{"compound": "niobium", "space_group": "Im-3m", "system": "substitutional Sb on the Nb site at the 1/2⟨111⟩ edge dislocation, Burgers vector b = 1/2⟨111⟩, ξ = ⟨112⟩, glide on (110), linear defect density of 1 per 8.0 Å", "method": "r2SCAN on PBEsol geometries", "remark": "this method missed its lab check in other metals", "binding energy to the dislocation (positive = attractive) [eV]": 0.00}
{"compound": "cubic perovskite strontium titanate", "system": "yttrium dopant on a titanium site", "method": "DFT-HSE06", "distance between Y and its nearest neighbor O in the +1 charge state [Å]": 2.12, "displacement of Y from the lattice site in charge state +1 [Å]": 0.14}
{"compound": "Ni(CH2CHCH2)2(g) + 7 H2(g) → Ni(s) + 6 CH4(g)", "method": "CCSD(T) with measured sublimation enthalpies", "enthalpy of reaction at 298 K [eV]": -6.49}
{"compound": "hafnium at the Σ5 (210)[001] symmetric tilt grain boundary in bcc molybdenum", "system": "one solute per 0.89 nm² of boundary area", "method": "DFT-PBEsol", "remark": "only its sign in r2SCAN was checked against measurements", "ΔW_sep per solute atom (Rice-Wang), as-cleaved solute site, negative for embrittlement [eV]": -0.22}
{"compound": "BF3 adsorbed on bare bixbyite In2O3(111)", "system": "coverage 0.56 per nm², intact", "method": "ωB97M-V//r2SCAN+rVV10", "remark": "not checked against measurements", "adsorption energy E_ads (negative = exothermic) [eV]": -2.14}
{"compound": "an extra Zn atom in amorphous Ta3N5", "system": "charge +2, mean over cells", "method": "DD-PBE0 on r2SCAN geometries", "remark": "not checked against measurements; a learned potential made the glass; a lower path may be missing", "barrier to diffuse 10 Å from its lowest-energy site [eV]": 2.84}
{"compound": "amorphous In-Ga-Zn oxide (In:Ga:Zn = 3:1:1)", "system": "In atom (bonded to 5 O; 2.70 Å from the defect) at an O vacancy holding one H (charge +1; as H on metal; the missing O was bonded to 3 In and 1 Zn; nearest metals In at 2.1 Å, In at 2.2 Å, Zn at 2.6 Å, In at 2.7 Å and Zn at 2.9 Å)", "method": "DFT-r2SCAN", "remark": "not checked against measurements; a learned potential made the glass; without the cell's charged background, about 0.2 eV higher per unit of positive charge; with the core hole its sign may differ", "initial-state In 1s core-level shift (CLS) from the mean In binding energy in the defect-free film [eV]": 0.41, "initial-state In 1s core-level shift (CLS) from the same atom's binding energy in the pristine structure [eV]": 0.09}
{"compound": "gaseous PdCl2(tmeda)", "system": "name: dichloro(tetramethylethylenediamine)palladium", "method": "ωB97X-D3(BJ)", "Hirshfeld charge q(Pd) [e]": 0.58, "Hirshfeld (stockholder) charge of each Cl atom [e]": -0.43, "Hirshfeld charge on the tetramethylethylenediamine ligand [e]": 0.27}
{"compound": "C on O's site with added H near the interface of amorphous HfO2 on amorphous In3GaZn2O8", "system": "0.5 Å into the amorphous In3GaZn2O8 from interface 1", "method": "HISS", "remark": "one site in one model; one charge is only metastable; the glass itself may hold the carrier; the passivant doesn't stay bonded at the defect; includes a wider rearrangement of the stack; the same calculation in HSE06 missed its lab check", "trap energy E_T − E_V for the +3/+2 transition, with respect to the a-In3GaZn2O8 valence band [eV]": 3.83}
{"compound": "slab of Si(110) whose top-layer atoms are each capped with one H", "system": "etch step (*Si)(*SiH)2SiF + HF(g) + H2O(g) → (*Si)(*SiH)SiF2 + *SiH2 + H2O(g) (HF breaking the Si-Si chain bond, with H2O as the proton's relay), 1.25 nm² surface cell", "method": "r2SCAN+rVV10", "remark": "its k-points omit Γ, so the gap may be too wide", "position of the slab's highest filled level prior to reaction, with the vacuum level set to zero [eV]": -5.45, "E_LUMO − E_vac of the slab before reaction [eV]": -3.37, "highest occupied energy level of the slab relative to vacuum after the reaction step and removal of any gaseous product [eV]": -5.50}
{"compound": "SiO2 on Si(001) (model 3)", "system": "Si atom (bonded to 3 O at 1.61 to 1.65 Å and 1 Si at 2.53 Å; 1.3 Å from the defect's centre; 5.6 Å into the amorphous SiO2 from the other interface) at an O vacancy (charge 0; 5.6 Å into the amorphous SiO2 from the interface) in a stack", "method": "r2SCAN ΔSCF on HSE06 geometries", "remark": "atoms' shifts narrowly missed their lab check; one small model of the interface; the frozen core made Si's shifts 12% too large in test molecules; includes this model's interface dipole", "Si 2p XPS chemical shift from the mean binding energy inside the defect-free silicon [eV]": 3.76}
{"compound": "alpha-cristobalite SiO2 (101) surface carrying 4.9 × 10¹⁴ single silanols/cm²", "system": "band of the Si-O stretch of OH bonded to Mo and Si (one mode per cell) at the reacting site after the step O-MoOCl3* + H → O-MoOCl2* + HCl (earlier: MoOCl4 binds at O-H and loses Cl as HCl), cell area 1.6 nm²", "method": "r2SCAN+rVV10", "remark": "the product may have lower forms", "mean length of the bonds involved in the stretch [Å]": 1.675, "k_∥ (Cartesian, interatomic, along the bond) [eV/Å²]": 19.0}
{"compound": "amorphous ternary oxide containing indium and gallium in a mole ratio of 3 to 1", "system": "H atom (of a hydroxyl; nearest O at 0.992 and 1.87 Å; its O has Ga at 2.08 Å (which has 6 O), In at 2.14 Å (5 O), Ga at 2.16 Å (5 O)) at interstitial H (charge +1; as a hydroxyl; nearest metals In at 2.6 Å, Ga at 2.6 Å, Ga at 2.7 Å, In at 2.9 Å and In at 2.9 Å)", "method": "LAK on r2SCAN geometries", "remark": "such values missed their lab check, which had only other elements; a learned potential made the glass", "nuclear quadrupole coupling constant C_Q of ²H [MHz]": 0.213, "electric field gradient asymmetry parameter": 0.03}
{"compound": "bare (110)-oriented NiAl surface", "system": "ordered monolayer of the carboxylic acid C12H25NO2 (R-COOH → RCOO* + ½ H2, R = 11-aminoundecyl)", "method": "r2SCAN+rVV10 on rev-vdW-DF2 geometries", "remark": "this kind of calculation missed its lab check", "optimal packing density in terms of energy per molecule, comparing 3.46 and 4.33 [molecules/nm²]": 4.33}
{"compound": "InGaZnO4", "space_group": "P2/m", "system": "Si on Ga's site next to a vacancy of In, with its cations ordered, on the In site with 6 O neighbours at a mean 2.19 Å, net spin 1 μB at charge -1 and 0 μB at charge -2", "method": "DD-r2SCAN", "remark": "such barriers missed their lab check, and real ones can be far lower", "ΔE_b for electron capture, q = -1 (classical, from potential energy curves along the configuration coordinate) [eV]": 0.13, "ΔE_b for e⁻ capture (Marcus), initial charge state -1 [eV]": 0.16, "Marcus barrier height for hole trapping at the defect with charge -2 [eV]": 0.09}
{"compound": "α-gallium oxide", "system": "gold interstitial defect", "method": "DFT-r2SCAN", "distance between Au and its nearest neighbor O in the +1 charge state [Å]": 2.12, "distance between Au and its nearest neighbor Ga in the -1 charge state [Å]": 2.31}
{"compound": "Ge-doped rock-salt MgO (1 Ge replacing Mg, 1 Mg vacancy, 16 formula units)", "system": "lowest arrangement found, stress-free, space group I4/mmm, pseudocubic axes a ≤ b ≤ c, single domain at 0 K and fixed strain", "method": "DFT-PBEsol", "remark": "not checked against measurements; r2SCAN+rVV10 misses the rise in permittivity seen in real (Be,Mg)O films", "large-signal permittivity along b over ±1 MV/cm": 11.6, "field-induced polarization along b at 1 MV/cm [μC/cm2]": 0.94, "stored energy density ∫E dP from 0 to 1 MV/cm along b [J/cm³]": 0.47}
{"compound": "otherwise H-covered Si0.25Ge0.75(001)-2×1", "system": "band of the wag of H bonded to B and Si (mixed with the motion of the slab's own bonds; twist of BH2 bonded to two Si; one mode per cell) at the reacting site after the step B2H6(g) → BH3* + BH3(g) (at the two atoms of one dimer (bare Si and bare Si)), 2.5 nm² cell", "method": "rev-vdW-DF2", "remark": "the product may have lower forms", "vibrational frequency in the harmonic approximation [1/cm]": 434}
{"compound": "amorphous ternary oxide containing gallium and zinc in a mole ratio of 1 to 5", "system": "O atom (bonded to 1 Ga and 2 Zn; 2.91 Å from the defect) at an O vacancy holding two H (charge +2; as one H on metal and a hydroxyl; the missing O was bonded to 1 Ga and 3 Zn; nearest metals Ga at 1.8 Å, Zn at 1.9 Å, Zn at 2.5 Å, Ga at 3.2 Å and Zn at 3.2 Å)", "method": "DFT-r2SCAN", "remark": "not checked against measurements; a learned potential made the glass; without the cell's charged background, about 0.2 eV higher per unit of positive charge; with the core hole its sign may differ", "initial-state O 1s core-level shift (CLS) from the mean O binding energy in the defect-free film [eV]": 0.24, "initial-state O 1s core-level shift (CLS) from the same atom's binding energy in the pristine structure [eV]": 0.17}
{"compound": "zero-bias junction of w-Al0.86Sc0.14N(0001) with Ta-terminated TaN(111) on both sides", "system": "8-cation-layer film, minority cations ordered in zigzag chains, NaCl-type TaN electrodes strained to the film's lattice, monodomain, sharp interfaces", "method": "r2SCAN+rVV10", "remark": "not checked against measurements", "minor principal strain imposed on the electrode to fit the film (positive in tension) [%]": 2.0, "maximum in-plane principal strain applied to the electrode to match the film (positive for tension) [%]": 2.3}
{"compound": "amorphous ternary oxide containing gallium and zinc in a mole ratio of 1 to 2", "system": "Zn atom (bonded to 4 O; 3.91 Å from the defect) at an O vacancy holding two H (charge +2; as one H on metal and a hydroxyl; the missing O was bonded to 1 Ga and 3 Zn; nearest metals Zn at 1.7 Å, Zn at 2.0 Å, Zn at 2.9 Å, Ga at 3.0 Å and Zn at 3.1 Å)", "method": "DFT-r2SCAN", "remark": "such values missed their lab check; a learned potential made the glass; includes a lasting rearrangement of the glass", "C_Q (e²qQ/h) of ⁶⁷Zn [MHz]": 17.1, "electric field gradient asymmetry parameter": 0.48}
{"compound": "molybdenum interstitial in amorphous Hf2Si2O5N2", "system": "charge state q = +2, arithmetic mean over cells", "method": "PBEsol on r2SCAN geometries", "remark": "not checked against measurements; a learned potential made the glass", "barrier to diffuse 10 Å from its lowest-energy site [eV]": 3.36}
{"compound": "o-hafnium oxide", "space_group": "Pca2_1", "system": "carbon dopant on an oxygen site, O site with 4 Hf ligands, mean bond length 2.18 Å, net spin moment 0 μB when the charge is +2 and 1 μB when it is +1, metastable geometry at charge +2", "method": "DFT-r2SCAN", "remark": "such energies were too low in their lab check", "vertical emission energy for radiative electron capture at charge state +2 [eV]": 1.76, "vertical defect-to-conduction-band transition energy, initial charge +1 [eV]": 4.33, "photon energy of vertical emission on hole capture at charge +1, if radiative [eV]": 0.61, "E_abs for hole photoemission to the valence band from q = +2 (vertical) [eV]": 3.18}
{"compound": "monoclinic zirconia", "system": "yttrium dopant on a zirconium site complexed with a hydrogen interstitial defect, charge -1, spin 1/2, about C1 symmetry, nucleus: Zr with 7 O at 2.03 to 2.29 Å, 3.32 Å from the atom with the most spin", "method": "DD-PBE0 on HSE06 geometries", "remark": "hardly checked against measurements for such a metal; this charge is never the stable one; the orbital term is left out, and may be large; the isotropic part lacks core polarization", "b(⁹¹Zr) (axial hf coupling, A∥ = a + 2b) [MHz]": -1.46}
{"compound": "amorphous ternary oxide containing indium and gallium in a mole ratio of 1 to 2", "system": "O atom (neighbours Ga at 1.80 Å (which has 4 O), Ga at 1.88 Å (4 O), In at 2.13 Å (5 O); 1.42 Å from the defect) at an O vacancy (charge +2; the missing O was bonded to 1 In and 2 Ga; nearest metals Ga at 1.7 Å, Ga at 1.9 Å, In at 2.2 Å, In at 3.2 Å and Ga at 3.5 Å)", "method": "r2SCAN with half a core hole", "remark": "such values missed their lab check; a learned potential made the glass", "ΔE_onset (O K-edge XAS, relative to the same atom without the defect) [eV]": 0.49, "defect-induced shift of the same atom's O K-edge absorption centroid [eV]": -0.16}
{"compound": "bare AlN(10-10)", "system": "ordered monolayer of the carboxylic acid C12H22O2 (R-COOH → RCOO* + H*, R = undec-10-enyl, H* on a surface anion), 3.24 molecules per nm², 1 per cell", "method": "rev-vdW-DF2", "remark": "this kind of calculation missed its lab check; such tilts were far too large", "tail tilt angle θ from the surface normal [deg]": 53}
{"compound": "the reaction HCOOH* → CHOH* + O* on Ru(0001) precovered with 0.6 cymene per nm²", "system": "1.59 nm² cell, cymene: p-cymene", "method": "harmonic transition-state theory on RPBE//rev-vdW-DF2", "remark": "an adsorbed state may be short-lived", "log10 of the reverse reaction rate per site in s⁻¹ at unit coverages and 300 °C": 4.7}
{"compound": "interstitial nitrogen near the interface between Si4O5N2 and Si(001)", "system": "bonded to 3 Si (charge +1) or 2 Si (charge -1), 1.5 Å into Si from interface 2", "method": "DFT-HSE06", "remark": "one site in one model; shallow levels aren't counted; includes a wider rearrangement of the stack; its rebonding leaves an atom further out short of a bond; the defect moves or rebonds away from this site", "stable defect charge at E_F − E_V = 0, with E_V that of Si [e]": 1, "q(E_F = E_C), Si [e]": -1}
{"compound": "amorphous HfO2 film on amorphous InGaZnO4", "system": "O atom (bonded to 3 Ga at 1.87 to 1.92 Å; 3.0 Å from the defect's centre; 4.6 Å into the amorphous InGaZnO4 from the other interface) at an O vacancy (charge +2; 6.5 Å into the amorphous InGaZnO4 from the interface) in a stack", "method": "PBEsol ΔSCF on HSE06 geometries", "remark": "atoms' shifts narrowly missed their lab check; one small model of the interface", "O 1s binding energy shift with respect to the same atom without the defect [eV]": 0.19, "O 1s binding-energy shift excluding final-state screening, vs. the same atom with no defect [eV]": 0.19, "final-state contribution to the O 1s core-level shift relative to the same atom without the defect [eV]": 0.00}
{"compound": "amorphous ternary oxide containing indium and gallium in a mole ratio of 2 to 1", "system": "In atom (bonded to 6 O; to 7 O without the defect; 3.15 Å from the defect) at interstitial H (charge -1; as a hydroxyl; nearest metals Ga at 2.4 Å, In at 2.6 Å, Ga at 2.8 Å, In at 3.0 Å and In at 3.1 Å)", "method": "LAK on r2SCAN geometries", "remark": "such values missed their lab check, which had only other elements; a learned potential made the glass; metals trap two of the electrons, and in HSE06 such forms are almost never as stable as charge +1", "¹¹⁵In quadrupolar coupling constant C_Q [MHz]": 310}
{"compound": "reaction Ir(CH2CHCHCH2)(Cp)* → Ir(CH2CHCCH2)(Cp)* + H* on Ir(111) precovered with 5.6 CO per nm²", "system": "surface cell area 1.61 nm²", "method": "RPBE//rev-vdW-DF2", "remark": "the barrier may be too low, as DFT didn't follow the whole path; the saddle is mainly another motion than the bond's breaking; the reactant is unbound in this method, so this means little", "activation energy from the adsorbed reactant [eV]": 0.62}
{"compound": "amorphous In-Zn oxide (In:Zn = 1:1)", "system": "O atom (bonded to 3 In and 1 Zn; 2.86 Å from the defect) at an O vacancy holding two H (charge 0; as two H on metals; the missing O was bonded to 3 In; nearest metals In at 1.9 Å, In at 2.3 Å, In at 2.4 Å, Zn at 3.2 Å and Zn at 3.3 Å)", "method": "DFT-r2SCAN", "remark": "such values missed their lab check; a learned potential made the glass; includes a lasting rearrangement of the glass", "oxygen-17 quadrupolar coupling C_Q [MHz]": 2.03, "electric field gradient asymmetry parameter": 0.80}